Computed values

Q: What does HSE06 give for tungsten monohydride [P6_3/mmc] (-1.5% biaxial strain parallel to (0001))?
A: The electronic DOS in a window of about ±0.2 eV centered on the Fermi energy is 0.264 states/eV per atom, the average vF is 5.068 10⁵ m/s, the strain energy is 7.609 meV per atom and the average in-plane stress (σxx + σyy)/2 (tensile > 0) is -10.07 GPa.

Q: What does r²SCAN+SOC give for RuTa [Pnma]?
A: The electronic DOS in a window of about ±0.2 eV centered on the Fermi energy is 0.780 states/eV per atom.